Computed values

crystal, symmetry, system, method, remark, result
gaseous Ni(N2), -, name: (dinitrogen)nickel, ωB97X-D3(BJ), -, harmonic wavenumber of normal mode 1 of 4 in order of increasing frequency 297 cm⁻¹; harmonic wavenumber of normal mode 2 of 4 in order of increasing frequency 299 cm⁻¹; harmonic wavenumber of normal mode 3 of 4 in order of increasing frequency 525 cm⁻¹; harmonic wavenumber of normal mode 4 of 4 in order of increasing frequency 2354 cm⁻¹
alpha-cristobalite SiO2 (101) surface carrying 4.9 × 10¹⁴ single silanols/cm², -, "band of the umbrella of CH3 bonded to Si (one mode per cell) at the reacting site after the step O-H* + SiMe2(NMe2)2 → O-SiMe(NMe2)2* + CH4, 1.6 nm² cell", r²SCAN+rVV10, such values missed their lab check in r2SCAN+rVV10; the product may have lower forms, ω_harm 1279 cm⁻¹; harmonic frequency of the deuterated isotopologue (D replacing H) 1016 cm⁻¹
(0001) surface of β-Si3N4 bearing 6.0 NH2 and 6.0 NH per square nanometer, -, "band of the antisymmetric N-H stretch of weakly hydrogen-bonded NH2 bonded to Hf and Si (one mode per cell) at the reacting site before the step N-HfCl3* + NH3 → N-HfCl2(NH2)* + HCl (earlier: HfCl4 binds at N-H and loses Cl as HCl), 1.5 nm² cell", r²SCAN+rVV10, such values missed their lab check in r2SCAN+rVV10, ω_harm 3559 cm⁻¹; harmonic frequency of the deuterated isotopologue (D replacing H) 2623 cm⁻¹
gaseous SeOBr⁺, -, "singlet, cation of: bromooxoselenium", ωB97X-D3(BJ), -, harmonic wavenumber of normal mode 1 of 3 in order of increasing frequency 257 cm⁻¹; harmonic wavenumber of normal mode 2 of 3 in order of increasing frequency 377 cm⁻¹; harmonic wavenumber of normal mode 3 of 3 in order of increasing frequency 1110 cm⁻¹
monoclinic ZrO2, -, "pair made of hydrogen at an interstitial site and an oxygen monovacancy, charge +1, at a 3-fold site of O, C1 symmetry, local vibrational mode: the 2nd highest of 2", HSE06 at r²SCAN's lattice, the H fills the vacancy, harmonic vibrational wavenumber 1096 cm⁻¹
otherwise hydrogen-covered silicon (110) face, -, "band of the wag of SiH2 bonded to Ge and Si (one mode per cell) at the reacting site after the step Si2H6(g) → Si2H5* + H* (at two bonded surface atoms (bare Ge and bare Ge)), 1.3 nm² cell", PBEsol, the product may have lower forms, ω_harm 673 cm⁻¹
"hydroxylated monoclinic HfO2(-111), with 2.3 terminal OH and 2.3 bridging OH per nm²", -, "band of the bend of OH bonded to two Hf (the higher in wavenumber of 2 such; 2 modes per cell) at the reacting site before the step O-H* + SiMe3(NMe2) → O-SiMe3* + HNMe2, 1.3 nm² cell", PBEsol, such values missed their lab check in r2SCAN+rVV10, harmonic vibrational frequency (intensity-weighted average) 1139 cm⁻¹
otherwise bare Ge(001)-2×1, -, "band of the Ge-H stretch of GeH bonded to three Ge (one mode per cell) at the reacting site before the step I* + H* → HI(g) (at facing atoms of two dimer rows (Ge-I and Ge-H)), 2.6 nm² cell", PBEsol, -, ω_harm 2011 cm⁻¹
4H-SiC, P63mc, "interstitial Si, 4H polytype, charge -2, C1 symmetry, local vibrational mode: the 4th highest of 4 found about its light atoms, mostly of atoms other than the defect's Si, in a phonon gap", r2SCAN, "its lab check passed, but had no case like this; further local modes may be missing", harmonic vibrational wavenumber 659 cm⁻¹; wavenumber ν̃ in the harmonic approximation (Si-30 replacing Si-28 on the defect's Si site) 658 cm⁻¹
(10-10) face of AlN whose topmost Al atoms each carry one NH2 and whose topmost N atoms each carry one H, -, "band of the antisymmetric Hf-N stretch of N bonded to two C and Hf (mixed with the rock of CH3 bonded to N; one mode per cell) at the reacting site after the step N-H* + Hf(NMe2)4 → N-Hf(NMe2)3* + HNMe2, 0.9 nm² cell", r²SCAN+rVV10, "noisy force constants; the product may have lower forms; less sure, as it couples to atoms that were held", ω_harm 523 cm⁻¹
bare Mo(110), -, "band of the antisymmetric N-H stretch of NH2 bonded to two Mo (one mode per cell) at the reacting site after the step NH3 → NH2* + H* (NH3 dissociates at a bond to H), 1.1 nm² cell", rev-vdW-DF2, such values missed their lab check in r2SCAN+rVV10; the product may have lower forms, ω_harm 3390 cm⁻¹
gaseous SbFBr⁻, -, "singlet, anion of: bromofluoroantimony", ωB97X-D3(BJ), a ground state's spin is unsure, harmonic wavenumber of normal mode 1 of 3 in order of increasing frequency 128 cm⁻¹; harmonic wavenumber of normal mode 2 of 3 in order of increasing frequency 222 cm⁻¹; harmonic wavenumber of normal mode 3 of 3 in order of increasing frequency 518 cm⁻¹